Calculated properties

Te4Sb3AsCl4 in Cm by LDA => V/N 28.7 Å³/atom
Be2SrAs2 in I4/mmm by PET-MAD-S 1.6 (machine-learned potential) => V/N 18.6 Å³/atom